First-principles data

| crystal | system | theory | electronic energy difference E(doublet) − E(quartet) [eV] |
|---|---|---|---|
| gaseous Co(acac)(CO)⁺ | quartet, cation of: (acetylacetonato)(carbonyl)cobalt | B2GP-PLYP-D3(BJ)//ωB97X-D3(BJ) | 0.49 |